Calculated properties

Calculations on gaseous Mo(EtCp)2H2⁻ (doublet, anion of: bis(ethylcyclopentadienyl)dihydridomolybdenum) with ωB97X-D3(BJ) (remark: the ion is at best metastable) yield a H–Mo–H valence angle of 73 °.